Computed values

MS-PBEl run on monoclinic Lu2NbVO8 (C2) (remark: doubtful: it includes the strain energy of another functional's geometry) finished: energy of mixing from LuNbO4 and LuVO4 in the C2/c structure = 3.694 meV/atom